Simulation summary

Calculations on the neutral hydrogen interstitial (Hᵢ) in YSc₂N₃ in P3̄m1, no. 164 (24-atom cell) with LDA yield a density of electronic states g(E) within roughly 0.4 eV on either side of the Fermi level of 0.084 states/eV per atom.

Calculations on the (11-20) surface of Al2PAs in P3m1 (11.9 Å film) with r2SCAN yield an electron affinity χ of 3.80 eV.

With LDA, we obtain for a freestanding sheet of tetragonal LaOBiS₂ (2 layers) an electron affinity χ of 4.80 eV.

With r2SCAN+rVV10, we obtain for YSc₂AlO₆ in R3, no. 146 an elastic stiffness coefficient c44 of 87.31 GPa, a max. Γ phonon freq. (computed cell) of 669.9 cm^-1, a mixing energy relative to YAl₃O₆ and YSc₃O₆ in the R3 structure of 52.25 meV atom⁻¹, a νH of 0.308, a longitudinal sound speed in the polycrystalline material of 8.314 km s⁻¹ and a vt (polycrystal) of 4.383 km s⁻¹.

With r2SCAN, we obtain for the neutral oxygen interstitial (Oᵢ) in zinc-blende zirconium monocarbide (32-atom cell, C-rich) an E_f of -2.00 eV.

With SevenNet-l3i5 (machine-learned potential), we obtain for the neutral hydrogen interstitial (Hᵢ) in MgGaAlO₄ in Imma, no. 74 (28-atom cell, from the pure elements) an E_f of 2.63 eV.

Calculations on the (11-20) surface of TiWCP in R3m (9.4 Å film) with r2SCAN yield an E_vac − EF of 4.24 eV.

Calculations on a film, in (112̄0) orientation, of HfZr (about 8 Å thick) with r2SCAN (remark: doubtful) yield a density of electronic states g(E) within roughly 0.2 eV on either side of the Fermi level of 0.692 states/eV per atom.

Calculations on Zn4TeSeS2 in P-42m with MACE-MPA-0 (machine-learned potential) yield a ΔEf of -0.66 eV/atom.

With HSE06@PBE, we obtain for a substitutional nitrogen impurity at the carbon site (NC) (site 1 of 2) in lead oxalate in P1̄, no. 2 (1 in 8) (remark: doubtful) a calculated width of the largest electronic gap close to EF of 2.094 eV.

Calculations on the CrAu₄ (110) surface in I4/m, no. 87 (13.8 Å film) with RPBE yield an E_vac − EF of 4.41 eV.

Calculations on the PtAu (101̄0) surface in R3̄m, no. 166 (4.9 Å film) with PBEsol yield an E_vac − EF of 5.77 eV.

Calculations on the GaAlAs₂ (100) surface in C2, no. 5 (20.3 Å film) with LDA yield an electron affinity χ of 4.21 eV.

With PBEsol, we obtain for Sn₄SiGe₅ in R3m, no. 160 a ΔEf of 0.10 eV/atom.

Calculations on the tetragonal rutile stannic oxide (110) surface (13.5 Å film) with LDA (remark: doubtful: it includes the strain energy of another functional's geometry) yield a surface energy σ of 1.40 J m⁻².

Calculations on the MgCdZn₂S₄ (112̄0) surface in P3m1, no. 156 (4.0 Å film) with PBE yield an electron affinity χ of 3.45 eV.